PBEsol predicts that polar orthorhombic (Pca21) Hf0.25Zr0.75O2 with La on 12.5% of the cation sites and compensating vacancies on 3.12% of the O sites (stress-free, one quasi-random Zr21Hf7La4O62 cell) (remark: not checked against measurements; the polar phase is strongly distorted) has a mean electronic dielectric constant of 5.31.